{"compound": "alpha-AlF3 (01-12), 6-fold coordinated site", "system": "reaction Al* + F* + C2H6(g) → Al(C2H5)* + HF(g) at a top Al atom (originally bonded to 6 F), cell area 1.92 nm²", "method": "ωB97M-V//r2SCAN+rVV10", "remark": "not checked against measurements", "ΔE of ligand uptake [eV]": 2.09}